First-principles data

r2SCAN+D3(BJ)-ATM run on Sr4GeSeI2 [P2/m], neutral iodine vacancy (V(I)) (site 2 of 2), 32-atom cell, chemical potentials of the pure elements finished: defect formation energy = 4.25 eV
HSE06 hybrid DFT run on Sr2Zn4InAl3 [P-4m2], neutral Zn vacancy (site 2 of 3), 30-atom cell, from the pure elements (remark: doubtful: it includes the strain energy of another functional's geometry) finished: defect formation energy = 1.19 eV
MACE-MPA-0 (machine-learned potential) run on Hf3TiIr12 [P4/mmm], neutral carbon interstitial defect (C(i)), 32-atom cell, chemical potentials of the pure elements finished: defect formation energy = 0.08 eV
HSE06 hybrid DFT run on K2Li2PbO4 [C2/m], neutral interstitial potassium (K(i)), 27-atom cell, chemical potentials of the pure elements (remark: doubtful: it includes the strain energy of another functional's geometry) finished: defect formation energy = 2.44 eV
r2SCAN+rVV10 run on MnNi2Al4 [R-3m], neutral nickel vacancy (V(Ni)), 28-atom cell, chemical potentials of the pure elements finished: defect formation energy = 2.43 eV
SevenNet-l3i5+D3(BJ) (machine-learned potential) run on Ti2Sn2S5Se3 [Cm], neutral S vacancy (site 3 of 4), 24-atom cell, from the pure elements finished: defect formation energy = 1.40 eV
TPSS run on SnGeSeTe [P3m1], neutral interstitial germanium (Ge(i)), 48-atom cell, chemical potentials of the pure elements (remark: doubtful: it includes the strain energy of another functional's geometry) finished: defect formation energy = 2.33 eV
MACE-MPA-0+D3(BJ) (machine-learned potential) run on InGa3P2As2 [R3m], neutral gallium-on-phosphorus antisite defect (Ga(P)) (site 3 of 4), 48-atom cell, chemical potentials of the pure elements finished: defect formation energy = 1.38 eV
r2SCAN+SOC run on In5P2As2Sb [Cm], neutral hydrogen interstitial defect (H(i)), 30-atom cell, chemical potentials of the pure elements (remark: doubtful: it includes the strain energy of another functional's geometry) finished: defect formation energy = 1.57 eV
DFT (PBEsol) run on MgZnSeTe [R3m], neutral Se-on-Te antisite, 28-atom cell, from the pure elements finished: defect formation energy = -0.91 eV
DFT (PBEsol) run on Na2YAgI6 [R3], neutral iodine vacancy (V(I)) (4-fold site), 30-atom cell, chemical potentials of the pure elements finished: defect formation energy = 3.03 eV
vdW-DF-C09 run on Pt4InP [P4/mmm], neutral phosphorus-on-indium antisite defect (P(In)), 24-atom cell, chemical potentials of the pure elements (remark: doubtful: it includes the strain energy of another functional's geometry) finished: defect formation energy = 1.04 eV